{"formula": "diamond cubic silicon", "sg": "Fd-3m, #227", "case": "substitutional Zn next to interstitial F, charge +1, spin 1, about Cs symmetry, nucleus: Si with 4 Si at 2.34 to 2.36 Å, 5.76 Å from the atom with the most spin", "xc": "PBEsol on HSE06 geometries", "remark": "the ground state is unsure; not fully relaxed; sensitive to the k-mesh", "Voronoi spin population of the atom [electrons]": 0.013}